DFT results

At the optB88-vdW//r²SCAN+rVV10 level, the reaction benzotriazole → C6H4N3* + H* (by N-H scission, opening one of the surface's Si-O bonds) on amorphous SiO2 with 4.1 OH per nm² (1.45 nm² cell) (remark: r2SCAN+rVV10 missed its lab check on barriers; one patch of a glass that a learned potential made; the slab has a lower form) shows an Ea from the adsorbed state of 1.91 eV and a transition-state energy relative to the separated reactants of 0.25 eV.
According to r²SCAN+rVV10, the etch step F2(g) → F (on a further Si) + F (on the site's own Si), with the surface's Si-Si (the named bond) and Si-Si parted (the first reaction of F2 near the Si-Si back bond of (*Si)2SiF2; once the site has reacted with 1 HF) on Si(111) covered by 1 ML H (one per top Si atom) (1.15 nm² cell) (remark: this method missed its lab check on barriers; another bond may react more easily; no saddle was found) has an ETS − EIS of 0.00 eV.